Calculated properties

We ran r²SCAN+rVV10 on V_O near the interface of orthorhombic Hf0.5Zr0.5O2 with its (100) face on amorphous SiO2 (0.6 Å into the amorphous SiO2 from interface 1, total charge 0, reaction: among the atoms of the O vacancy + H2, a step that breaks Zr-H, Hf-H and Si-H and forms Zr-H, Hf-H and Si-H) (remark: one path at one site in one model; a more direct path may be much lower; not checked against measurements) and found that its forward energy barrier is 1.74 eV and its reverse activation energy is 1.74 eV.